Calculated properties

| Crystal | Symmetry | Functional | Energy released on reaction with solid Cu [eV per Cu atom] | First-step mass gain due to Cu uptake [%] |
|---|---|---|---|---|
| CsHf3N16ScZr8 | R3m, No. 160 | r²SCAN | 0.00 | 0.0 |
| Ta5C4N | I4/m | r²SCAN | 0.00 | 0.0 |